Q: What does vdW-DF3-opt1 give for Pt on the Au site (site 1 of 3) in rhombohedral Au₄Ba₃ [No. 148] (1 of 16 replaced) (remark: doubtful: it includes the strain energy of another functional's geometry)?
A: The substitution energy is -0.15 eV.

Task: estimate the r²SCAN+rVV10 result for Cu on the Co site in tetragonal CoRhTa₄ [No. 124] (1 of 4 replaced).
Answer: substitution energy 0.90 eV